HISS predicts that intact Hf–O bond near the amorphous HfO$_2$/amorphous InGaZn$_4$O$_7$ interface (0.9 Å into the amorphous HfO2 from interface 1, total charge 0, reaction: Hf-O + H2 → Hf-H + H-O) (remark: one path at one site in one model; an end point may not be fully relaxed; not checked against measurements) has a final-state energy relative to the isolated neutral site and gas-phase H$_2$ of 1.67 eV.